Relaxed structures from a DFT study of the etch step (*N)2(*NH)Si(CF3) + H2O(g) → (*N)2(*NH)Si(OH) + CHF3(g) (H2O replacing CF3) on β-Si3N4(0001) with 6.0 NH2 and 6.0 NH per nm²

They can include metastable forms, forms that only their symmetry keeps from distorting, and reference structures, such as a clean host or a free molecule. Many lattices were held, and may come from another functional. Learned potentials proposed many of the starting structures, and made any amorphous part.

A slab (1 C, 3 F, 45 H, 68 N, 1 O and 45 Si atoms), relaxed in r2SCAN+rVV10 with the first 60 atoms held:
163
Lattice="13.1581 0 0 -6.5791 11.3953 0 0 0 25" pbc="T T F"
H 10.907 0.976 6
H 6.859 1.361 6
H 1.971 1.461 6
H 4.328 4.775 6
H 0.28 5.159 6
H 8.55 5.26 6
H -2.251 8.573 6
H 6.859 8.958 6
H 1.971 9.058 6
H 4.546 1.866 6.36
H -0.657 2.727 6.36
H 9.269 3.005 6.359
H -2.033 5.664 6.36
H 5.922 6.525 6.36
H 2.689 6.803 6.359
H 4.546 9.463 6.36
H -0.657 10.323 6.36
H -3.89 10.602 6.359
N 8.772 0 7.197
Si 10.487 0.212 7.197
Si 7.731 1.379 7.197
Si 1.52 2.207 7.197
N -0.203 2.392 7.197
N 4.609 2.426 7.197
N 8.752 2.779 7.197
N 2.193 3.798 7.197
Si 3.908 4.011 7.197
Si 1.152 5.177 7.197
Si 8.099 6.006 7.197
N -1.97 6.225 7.197
N 6.376 6.191 7.197
N 2.173 6.577 7.197
N -4.386 7.597 7.197
Si -2.672 7.809 7.197
Si 7.731 8.975 7.197
Si 1.52 9.804 7.197
N -0.203 9.989 7.197
N 4.609 10.023 7.197
N -4.406 10.375 7.197
N 4.386 0 8.649
N 10.985 1.02 8.649
N 1.97 1.372 8.649
N 6.783 1.406 8.649
Si 5.059 1.591 8.649
Si -1.152 2.42 8.649
Si 9.251 3.586 8.649
N -2.193 3.799 8.649
N 4.406 4.818 8.649
N 0.203 5.205 8.649
N 8.549 5.171 8.649
Si -1.52 5.389 8.649
Si 5.427 6.218 8.649
Si 2.672 7.384 8.649
N 4.386 7.597 8.649
N -2.173 8.617 8.649
N 1.97 8.969 8.649
N 6.782 9.003 8.649
Si 5.059 9.188 8.649
Si -1.152 10.017 8.649
Si -3.908 11.183 8.649
Si 10.492 0.199 10.099
Si 7.739 1.383 10.1
Si 1.506 2.212 10.094
N -0.22 2.389 10.1
N 4.615 2.413 10.096
N 8.758 2.791 10.096
N 2.192 3.8 10.125
Si 3.914 4.001 10.1
Si 1.161 5.194 10.1
Si 8.086 6.012 10.098
N -1.962 6.211 10.094
N 6.36 6.189 10.094
N 2.183 6.594 10.098
N -4.386 7.599 10.121
Si -2.666 7.798 10.1
Si 7.737 8.986 10.103
Si 1.507 9.802 10.107
N -0.218 9.988 10.091
N 4.621 10.011 10.097
N -4.402 10.39 10.094
N 2.195 11.393 10.122
Si 5.08 1.58 11.55
Si 9.241 3.61 11.548
N 8.544 5.189 11.55
N -2.175 8.603 11.55
N 10.98 1.006 11.555
N 1.957 1.373 11.551
N 6.796 1.402 11.551
Si -1.173 2.406 11.557
N 4.407 4.803 11.553
N 0.216 5.214 11.553
Si -1.503 5.39 11.556
Si 5.416 6.207 11.556
Si 2.666 7.41 11.561
N 1.953 8.98 11.563
N 6.8 9.01 11.557
Si 5.082 9.185 11.558
Si -1.162 10.002 11.551
Si -3.91 11.187 11.557
N -2.194 11.393 11.644
N -2.195 3.801 11.657
N 4.389 7.598 11.653
N 4.572 2.458 12.926
N 8.707 2.744 12.921
N 6.421 6.204 12.939
N -2.005 6.263 12.936
N 2.172 6.524 12.939
N -0.159 10.001 12.924
N 4.591 10.067 12.936
N -4.428 10.35 12.946
Si 10.463 0.219 13.016
Si 7.716 1.355 13.021
Si 1.524 2.231 12.972
N -0.168 2.423 12.952
Si 3.904 4.026 13.017
Si 1.146 5.166 13.015
Si 8.119 6.022 13.009
Si -2.676 7.835 13.021
Si 7.717 8.973 13.033
Si 1.532 9.799 13.05
N 2.197 3.796 13.147
N 8.767 0.002 13.16
N -4.38 7.607 13.169
H -0.472 3.155 13.601
H -2.372 5.629 13.643
H 2.922 6.483 13.63
H 6.095 6.902 13.612
H 4.439 1.848 13.724
H 9.277 2.978 13.724
H 4.334 9.444 13.697
H -3.714 10.354 13.673
H -0.551 10.583 13.66
N 4.318 4.906 14.436
N 0.151 5.057 14.422
N 8.654 5.184 14.438
N -2.234 8.72 14.432
N 6.736 8.822 14.437
N 10.981 0.944 14.51
N 6.763 1.311 14.456
H 11.93 1.303 14.487
N 1.937 9.02 14.506
H 5.283 5.162 14.587
H -0.467 5.831 14.624
H 1.801 8.026 14.602
H -1.254 8.861 14.635
C 1.849 1.409 14.728
H 6.211 2.107 14.738
H 8.13 4.355 14.687
H 6.099 9.546 14.743
H 10.37 1.639 14.92
F 3.078 0.87 14.991
F 0.943 0.479 15.104
H 7.175 0.834 15.246
H 8.719 5.797 15.243
H 7.234 8.456 15.238
H 2.617 9.391 15.16
H 3.857 4.609 15.286
H 0.633 4.735 15.251
H -2.758 8.5 15.268
H 4.388 10.978 15.632
F 1.71 2.416 15.659
O 4.34 10.098 16.102
H 4.524 10.283 17.027

A slab (1 C, 3 F, 45 H, 68 N, 1 O and 45 Si atoms), relaxed in r2SCAN+rVV10 with the first 60 atoms held:
163
Lattice="13.1581 0 0 -6.5791 11.3953 0 0 0 25" pbc="T T F"
H 10.907 0.976 6
H 6.859 1.361 6
H 1.971 1.461 6
H 4.328 4.775 6
H 0.28 5.159 6
H 8.55 5.26 6
H -2.251 8.573 6
H 6.859 8.958 6
H 1.971 9.058 6
H 4.546 1.866 6.36
H -0.657 2.727 6.36
H 9.269 3.005 6.359
H -2.033 5.664 6.36
H 5.922 6.525 6.36
H 2.689 6.803 6.359
H 4.546 9.463 6.36
H -0.657 10.323 6.36
H -3.89 10.602 6.359
N 8.772 0 7.197
Si 10.487 0.212 7.197
Si 7.731 1.379 7.197
Si 1.52 2.207 7.197
N -0.203 2.392 7.197
N 4.609 2.426 7.197
N 8.752 2.779 7.197
N 2.193 3.798 7.197
Si 3.908 4.011 7.197
Si 1.152 5.177 7.197
Si 8.099 6.006 7.197
N -1.97 6.225 7.197
N 6.376 6.191 7.197
N 2.173 6.577 7.197
N -4.386 7.597 7.197
Si -2.672 7.809 7.197
Si 7.731 8.975 7.197
Si 1.52 9.804 7.197
N -0.203 9.989 7.197
N 4.609 10.023 7.197
N -4.406 10.375 7.197
N 4.386 0 8.649
N 10.985 1.02 8.649
N 1.97 1.372 8.649
N 6.783 1.406 8.649
Si 5.059 1.591 8.649
Si -1.152 2.42 8.649
Si 9.251 3.586 8.649
N -2.193 3.799 8.649
N 4.406 4.818 8.649
N 0.203 5.205 8.649
N 8.549 5.171 8.649
Si -1.52 5.389 8.649
Si 5.427 6.218 8.649
Si 2.672 7.384 8.649
N 4.386 7.597 8.649
N -2.173 8.617 8.649
N 1.97 8.969 8.649
N 6.782 9.003 8.649
Si 5.059 9.188 8.649
Si -1.152 10.017 8.649
Si -3.908 11.183 8.649
N 8.771 0.001 10.13
Si 10.49 0.198 10.098
Si 7.739 1.391 10.102
Si 1.507 2.212 10.094
N -0.221 2.386 10.102
N 4.614 2.413 10.095
N 8.761 2.793 10.098
N 2.191 3.798 10.122
Si 3.911 4.001 10.1
Si 1.157 5.191 10.106
Si 8.084 6.007 10.102
N -1.959 6.21 10.096
N 6.36 6.187 10.093
N 2.18 6.591 10.09
N -4.386 7.597 10.126
Si -2.665 7.795 10.102
Si 7.739 8.986 10.101
Si 1.504 9.805 10.101
N -0.22 9.99 10.094
N 4.619 10.013 10.092
N -4.4 10.391 10.095
Si 2.674 7.403 11.546
Si 5.081 9.177 11.547
N 4.385 0 11.646
N 10.979 1.003 11.559
N 1.954 1.376 11.554
N 6.796 1.414 11.556
Si 5.075 1.585 11.552
Si -1.175 2.409 11.556
Si 9.244 3.613 11.556
N 4.404 4.799 11.553
N 0.222 5.215 11.563
N 8.53 5.181 11.557
Si -1.495 5.391 11.562
Si 5.415 6.2 11.555
N 4.391 7.595 11.632
N -2.175 8.602 11.553
N 1.954 8.976 11.553
N 6.798 9.019 11.553
Si -1.168 10.002 11.554
Si -3.912 11.191 11.558
N -2.193 3.802 11.656
N 4.559 2.46 12.925
N 8.746 2.724 12.931
N 6.416 6.206 12.937
N -2.019 6.26 12.934
N 2.184 6.536 12.921
N -0.161 10.012 12.933
N 4.554 10.036 12.925
N -4.424 10.346 12.945
Si 10.463 0.205 13.002
Si 7.721 1.362 13.02
Si 1.517 2.238 12.975
N -0.177 2.395 12.953
Si 3.891 4.031 13.022
Si 1.152 5.188 13.047
Si 8.112 6.015 13.025
Si -2.687 7.829 13.021
Si 7.718 8.971 13.024
Si 1.53 9.794 13.02
N 2.185 3.798 13.145
N -4.391 7.607 13.175
N 2.184 11.39 13.185
H -2.381 5.628 13.648
H 2.912 6.526 13.634
H 6.071 6.875 13.628
H 4.155 9.399 13.615
H -0.526 10.654 13.635
H 4.41 1.848 13.719
H 9.438 2.785 13.672
H -0.584 2.948 13.702
H -3.704 10.338 13.667
N 6.735 1.319 14.441
N 4.307 4.902 14.44
N 8.666 5.193 14.427
N -2.245 8.726 14.427
N 6.707 8.867 14.421
N 2.084 8.968 14.432
N 10.977 0.999 14.482
N 0.311 5.324 14.524
H -0.409 6.038 14.524
H 11.984 0.912 14.603
H 8.341 4.263 14.643
H 5.271 5.125 14.638
H 1.768 8.018 14.581
H -1.263 8.892 14.594
H 6.077 9.642 14.577
C 1.827 1.417 14.734
H 6.186 2.14 14.66
F 3.055 0.893 15.015
H -0.06 4.515 15.006
F 0.927 0.461 15.095
H 10.528 0.517 15.258
H 7.217 0.988 15.267
H 11.119 2.633 15.298
H 3.765 4.695 15.268
H 8.818 5.741 15.261
H -2.72 8.446 15.276
H 7.222 8.659 15.267
H 2.022 9.508 15.285
F 1.646 2.413 15.66
O -1.766 3.464 15.756
H -1.353 3.164 16.573

A slab (1 C, 3 F, 45 H, 68 N, 1 O and 45 Si atoms), relaxed in r2SCAN+rVV10 with the first 60 atoms held:
163
Lattice="13.1581 0 0 -6.5791 11.3953 0 0 0 25" pbc="T T F"
H 10.907 0.976 6
H 6.859 1.361 6
H 1.971 1.461 6
H 4.328 4.775 6
H 0.28 5.159 6
H 8.55 5.26 6
H -2.251 8.573 6
H 6.859 8.958 6
H 1.971 9.058 6
H 4.546 1.866 6.36
H -0.657 2.727 6.36
H 9.269 3.005 6.359
H -2.033 5.664 6.36
H 5.922 6.525 6.36
H 2.689 6.803 6.359
H 4.546 9.463 6.36
H -0.657 10.323 6.36
H -3.89 10.602 6.359
N 8.772 0 7.197
Si 10.487 0.212 7.197
Si 7.731 1.379 7.197
Si 1.52 2.207 7.197
N -0.203 2.392 7.197
N 4.609 2.426 7.197
N 8.752 2.779 7.197
N 2.193 3.798 7.197
Si 3.908 4.011 7.197
Si 1.152 5.177 7.197
Si 8.099 6.006 7.197
N -1.97 6.225 7.197
N 6.376 6.191 7.197
N 2.173 6.577 7.197
N -4.386 7.597 7.197
Si -2.672 7.809 7.197
Si 7.731 8.975 7.197
Si 1.52 9.804 7.197
N -0.203 9.989 7.197
N 4.609 10.023 7.197
N -4.406 10.375 7.197
N 4.386 0 8.649
N 10.985 1.02 8.649
N 1.97 1.372 8.649
N 6.783 1.406 8.649
Si 5.059 1.591 8.649
Si -1.152 2.42 8.649
Si 9.251 3.586 8.649
N -2.193 3.799 8.649
N 4.406 4.818 8.649
N 0.203 5.205 8.649
N 8.549 5.171 8.649
Si -1.52 5.389 8.649
Si 5.427 6.218 8.649
Si 2.672 7.384 8.649
N 4.386 7.597 8.649
N -2.173 8.617 8.649
N 1.97 8.969 8.649
N 6.782 9.003 8.649
Si 5.059 9.188 8.649
Si -1.152 10.017 8.649
Si -3.908 11.183 8.649
Si 10.492 0.198 10.099
Si 7.739 1.383 10.1
Si 1.506 2.212 10.093
N -0.22 2.389 10.099
N 4.615 2.413 10.097
N 8.758 2.791 10.095
N 2.192 3.799 10.125
Si 3.914 4 10.1
Si 1.161 5.194 10.1
Si 8.086 6.012 10.097
N -1.961 6.212 10.094
N 6.36 6.188 10.094
N 2.182 6.594 10.098
N -4.386 7.599 10.121
Si -2.666 7.798 10.1
Si 7.737 8.986 10.103
Si 1.507 9.802 10.107
N -0.218 9.988 10.091
N 4.622 10.011 10.097
N -4.401 10.39 10.094
N 2.195 11.393 10.122
Si 9.241 3.611 11.547
N 8.544 5.189 11.549
N 10.98 1.006 11.555
N 1.957 1.373 11.551
N 6.797 1.403 11.552
Si 5.08 1.58 11.55
Si -1.174 2.406 11.557
N 4.407 4.802 11.554
N 0.216 5.214 11.553
Si -1.503 5.391 11.556
Si 5.416 6.206 11.557
Si 2.666 7.41 11.562
N -2.174 8.603 11.55
N 1.954 8.98 11.563
N 6.8 9.009 11.557
Si 5.082 9.184 11.558
Si -1.162 10.002 11.551
Si -3.909 11.187 11.557
N -2.194 11.393 11.644
N -2.196 3.801 11.656
N 4.388 7.598 11.653
N 4.572 2.458 12.927
N 8.707 2.745 12.921
N 6.422 6.203 12.94
N -2.004 6.263 12.936
N 2.172 6.524 12.939
N -0.158 10.001 12.925
N 4.592 10.067 12.936
N -4.428 10.349 12.947
Si 10.464 0.219 13.016
Si 7.716 1.355 13.022
Si 1.523 2.231 12.971
N -0.169 2.424 12.951
Si 3.903 4.026 13.018
Si 1.145 5.166 13.015
Si 8.12 6.022 13.008
Si -2.676 7.835 13.022
Si 7.717 8.973 13.033
Si 1.532 9.799 13.05
N 2.197 3.795 13.148
N 8.768 0.002 13.16
N -4.38 7.607 13.168
H -0.474 3.155 13.6
H -2.372 5.629 13.643
H 2.92 6.484 13.631
H 6.096 6.901 13.612
H 4.435 1.847 13.724
H 9.279 2.976 13.723
H 4.334 9.444 13.697
H -3.713 10.352 13.673
H -0.548 10.586 13.66
N 4.318 4.906 14.437
N 0.151 5.055 14.421
N 8.656 5.185 14.438
N -2.235 8.72 14.432
N 6.736 8.821 14.438
N 10.98 0.943 14.511
N 6.766 1.31 14.458
H 11.93 1.301 14.489
N 1.94 9.019 14.505
H 5.283 5.162 14.589
H -0.467 5.828 14.626
H 1.804 8.026 14.603
H -1.255 8.865 14.635
C 1.839 1.407 14.727
H 6.21 2.104 14.74
H 8.134 4.354 14.686
H 6.101 9.546 14.744
H 10.371 1.64 14.92
F 3.068 0.873 14.998
F 0.934 0.473 15.094
H 7.176 0.831 15.247
H 8.716 5.798 15.242
H 7.237 8.457 15.238
H 2.618 9.393 15.16
H 3.856 4.61 15.287
H 0.632 4.729 15.25
H -2.758 8.498 15.268
H 4.384 10.976 15.634
F 1.689 2.413 15.657
O 4.333 10.097 16.105
H 4.495 10.285 17.033

A slab (1 C, 3 F, 45 H, 68 N, 1 O and 45 Si atoms), relaxed in r2SCAN+rVV10 with the first 60 atoms held:
163
Lattice="13.1581 0 0 -6.5791 11.3953 0 0 0 25" pbc="T T F"
H 10.907 0.976 6
H 6.859 1.361 6
H 1.971 1.461 6
H 4.328 4.775 6
H 0.28 5.159 6
H 8.55 5.26 6
H -2.251 8.573 6
H 6.859 8.958 6
H 1.971 9.058 6
H 4.546 1.866 6.36
H -0.657 2.727 6.36
H 9.269 3.005 6.359
H -2.033 5.664 6.36
H 5.922 6.525 6.36
H 2.689 6.803 6.359
H 4.546 9.463 6.36
H -0.657 10.323 6.36
H -3.89 10.602 6.359
N 8.772 0 7.197
Si 10.487 0.212 7.197
Si 7.731 1.379 7.197
Si 1.52 2.207 7.197
N -0.203 2.392 7.197
N 4.609 2.426 7.197
N 8.752 2.779 7.197
N 2.193 3.798 7.197
Si 3.908 4.011 7.197
Si 1.152 5.177 7.197
Si 8.099 6.006 7.197
N -1.97 6.225 7.197
N 6.376 6.191 7.197
N 2.173 6.577 7.197
N -4.386 7.597 7.197
Si -2.672 7.809 7.197
Si 7.731 8.975 7.197
Si 1.52 9.804 7.197
N -0.203 9.989 7.197
N 4.609 10.023 7.197
N -4.406 10.375 7.197
N 4.386 0 8.649
N 10.985 1.02 8.649
N 1.97 1.372 8.649
N 6.783 1.406 8.649
Si 5.059 1.591 8.649
Si -1.152 2.42 8.649
Si 9.251 3.586 8.649
N -2.193 3.799 8.649
N 4.406 4.818 8.649
N 0.203 5.205 8.649
N 8.549 5.171 8.649
Si -1.52 5.389 8.649
Si 5.427 6.218 8.649
Si 2.672 7.384 8.649
N 4.386 7.597 8.649
N -2.173 8.617 8.649
N 1.97 8.969 8.649
N 6.782 9.003 8.649
Si 5.059 9.188 8.649
Si -1.152 10.017 8.649
Si -3.908 11.183 8.649
Si 10.49 0.199 10.103
Si 7.741 1.388 10.1
Si 1.507 2.211 10.094
N -0.219 2.387 10.103
N 4.615 2.412 10.097
N 8.758 2.795 10.099
N 2.192 3.799 10.125
Si 3.914 3.999 10.1
Si 1.16 5.19 10.097
Si 8.088 6.01 10.104
N -1.959 6.212 10.097
N 6.361 6.187 10.092
N 2.179 6.59 10.094
N -4.384 7.599 10.117
Si -2.666 7.799 10.101
Si 7.739 8.986 10.1
Si 1.505 9.806 10.1
N -0.219 9.988 10.094
N 4.62 10.011 10.093
N -4.398 10.392 10.095
N 2.192 11.394 10.116
Si 5.414 6.21 11.55
Si 2.672 7.409 11.549
N 10.971 0.999 11.559
N 1.972 1.381 11.551
N 6.799 1.411 11.553
Si 5.083 1.581 11.551
Si -1.182 2.394 11.555
Si 9.239 3.616 11.557
N 4.404 4.803 11.553
N 0.216 5.207 11.555
N 8.538 5.193 11.562
Si -1.507 5.383 11.554
N 4.387 7.6 11.636
N -2.169 8.599 11.554
N 1.95 8.973 11.551
N 6.801 9.013 11.551
Si 5.084 9.186 11.554
Si -1.158 9.998 11.558
Si -3.906 11.188 11.559
N 10.964 3.798 11.655
N -2.188 11.391 11.651
N -0.16 2.398 12.933
N 4.572 2.458 12.927
N 8.738 2.734 12.931
N 6.404 6.211 12.934
N -1.989 6.265 12.94
N 2.178 6.528 12.931
N -0.155 9.997 12.942
N 4.583 10.049 12.933
N -4.428 10.351 12.947
Si 10.477 0.21 13.042
Si 7.73 1.361 13.016
Si 1.523 2.23 12.973
Si 3.911 4.029 13.019
Si 1.161 5.164 12.996
Si 8.096 6.022 13.04
Si -2.684 7.831 13.022
Si 7.721 8.967 13.025
Si 1.544 9.806 13.019
N 8.766 0.001 13.141
N -4.38 7.604 13.147
N 2.2 3.796 13.157
H 2.929 6.492 13.621
H 6.067 6.889 13.62
H 4.224 9.416 13.646
H -0.511 10.652 13.638
H 4.425 1.846 13.721
H -0.615 2.802 13.743
H 9.313 2.951 13.738
H -2.224 5.643 13.706
H -3.712 10.346 13.673
N 6.756 1.307 14.446
N 4.321 4.905 14.444
N -2.252 8.71 14.437
N 6.726 8.841 14.426
N 2.119 9.003 14.426
N 10.994 0.862 14.54
N 0.217 5.201 14.483
N 8.381 5.232 14.537
H 7.928 4.328 14.605
H 5.287 5.163 14.595
H -0.201 6.118 14.624
H 1.829 8.063 14.641
H -1.283 8.93 14.617
H 11.996 0.821 14.682
C 1.836 1.422 14.736
H 6.202 2.118 14.685
H 6.128 9.619 14.664
H 10.68 1.774 14.846
H 9.316 5.133 14.916
F 3.076 0.927 15.021
H -1.184 4.327 14.985
F 0.959 0.46 15.106
H 7.211 8.49 15.242
H 2.259 9.574 15.248
H 7.248 0.959 15.259
O -2.055 3.918 15.277
H 3.885 4.565 15.292
H 0.845 5.006 15.259
H -2.762 8.478 15.278
F 1.641 2.429 15.658
H -1.963 3.79 16.227

A slab (1 C, 3 F, 45 H, 68 N, 1 O and 45 Si atoms), relaxed in r2SCAN+rVV10 with the first 60 atoms held:
163
Lattice="13.1581 0 0 -6.5791 11.3953 0 0 0 25" pbc="T T F"
H 10.907 0.976 6
H 6.859 1.361 6
H 1.971 1.461 6
H 4.328 4.775 6
H 0.28 5.159 6
H 8.55 5.26 6
H -2.251 8.573 6
H 6.859 8.958 6
H 1.971 9.058 6
H 4.546 1.866 6.36
H -0.657 2.727 6.36
H 9.269 3.005 6.359
H -2.033 5.664 6.36
H 5.922 6.525 6.36
H 2.689 6.803 6.359
H 4.546 9.463 6.36
H -0.657 10.323 6.36
H -3.89 10.602 6.359
N 8.772 0 7.197
Si 10.487 0.212 7.197
Si 7.731 1.379 7.197
Si 1.52 2.207 7.197
N -0.203 2.392 7.197
N 4.609 2.426 7.197
N 8.752 2.779 7.197
N 2.193 3.798 7.197
Si 3.908 4.011 7.197
Si 1.152 5.177 7.197
Si 8.099 6.006 7.197
N -1.97 6.225 7.197
N 6.376 6.191 7.197
N 2.173 6.577 7.197
N -4.386 7.597 7.197
Si -2.672 7.809 7.197
Si 7.731 8.975 7.197
Si 1.52 9.804 7.197
N -0.203 9.989 7.197
N 4.609 10.023 7.197
N -4.406 10.375 7.197
N 4.386 0 8.649
N 10.985 1.02 8.649
N 1.97 1.372 8.649
N 6.783 1.406 8.649
Si 5.059 1.591 8.649
Si -1.152 2.42 8.649
Si 9.251 3.586 8.649
N -2.193 3.799 8.649
N 4.406 4.818 8.649
N 0.203 5.205 8.649
N 8.549 5.171 8.649
Si -1.52 5.389 8.649
Si 5.427 6.218 8.649
Si 2.672 7.384 8.649
N 4.386 7.597 8.649
N -2.173 8.617 8.649
N 1.97 8.969 8.649
N 6.782 9.003 8.649
Si 5.059 9.188 8.649
Si -1.152 10.017 8.649
Si -3.908 11.183 8.649
N 8.772 -0.001 10.129
Si 10.492 0.198 10.1
Si 7.74 1.39 10.102
Si 1.508 2.21 10.093
N -0.218 2.387 10.098
N 4.616 2.412 10.097
N 8.758 2.795 10.097
N 2.192 3.798 10.125
Si 3.914 3.999 10.1
Si 1.159 5.19 10.099
Si 8.088 6.009 10.106
N -1.959 6.212 10.097
N 6.36 6.189 10.091
N 2.177 6.592 10.095
N -4.384 7.599 10.119
Si -2.666 7.798 10.102
Si 7.738 8.985 10.101
Si 1.504 9.805 10.102
N -0.22 9.986 10.095
N 4.62 10.012 10.094
N -4.399 10.389 10.094
N 1.965 1.373 11.549
Si 5.08 1.577 11.549
Si 5.414 6.21 11.549
N 10.982 1.004 11.557
N 6.797 1.404 11.555
Si -1.176 2.406 11.551
Si 9.236 3.617 11.556
N -2.195 3.799 11.648
N 4.404 4.804 11.551
N 0.217 5.209 11.557
N 8.535 5.192 11.561
Si -1.506 5.385 11.555
Si 2.672 7.408 11.551
N 4.386 7.602 11.637
N -2.167 8.593 11.558
N 1.95 8.976 11.557
N 6.799 9.016 11.552
Si 5.083 9.187 11.556
Si -1.162 9.995 11.559
Si -3.908 11.183 11.558
N -2.191 11.388 11.648
N -0.161 2.401 12.936
N 4.565 2.454 12.923
N 8.733 2.732 12.923
N 6.402 6.214 12.931
N -1.997 6.252 12.944
N 2.183 6.528 12.934
N -0.156 10.01 12.941
N 4.569 10.057 12.931
N -4.426 10.344 12.945
Si 10.471 0.225 13.018
Si 7.724 1.366 13.021
Si 1.529 2.229 12.969
Si 3.909 4.028 13.017
Si 1.159 5.168 13.006
Si 8.093 6.014 13.047
Si -2.685 7.821 13.027
Si 7.723 8.96 13.025
Si 1.539 9.804 13.024
N -4.382 7.597 13.147
N 8.768 0.002 13.187
N 2.199 3.796 13.15
H 2.94 6.481 13.617
H 6.06 6.884 13.623
H 4.204 9.423 13.641
H -0.518 10.662 13.636
H 4.418 1.843 13.718
H 9.348 2.894 13.714
H -0.531 3.018 13.652
H -2.238 5.611 13.695
H -3.711 10.338 13.671
N 6.739 1.318 14.443
N 4.322 4.901 14.441
N -2.25 8.708 14.436
N 6.721 8.845 14.421
N 2.102 8.977 14.43
N 10.962 1.066 14.471
N 0.207 5.147 14.47
N 8.358 5.219 14.538
H 11.961 1.01 14.642
H 7.874 4.33 14.596
H 5.287 5.157 14.598
H -0.282 6.019 14.649
H 1.809 8.02 14.567
H -1.277 8.914 14.607
C 1.842 1.416 14.729
H 6.186 2.135 14.665
H 6.144 9.64 14.653
H 9.287 5.063 14.918
F 3.069 0.885 15.004
H 10.941 2.904 15.022
F 0.937 0.475 15.097
H -1.326 4.187 15.055
H 7.198 8.488 15.24
H 10.479 0.676 15.275
H 7.23 0.998 15.269
O -2.213 3.848 15.295
H 3.874 4.576 15.288
H 0.788 4.91 15.269
H -2.74 8.449 15.282
H 2.053 9.507 15.289
F 1.682 2.421 15.654
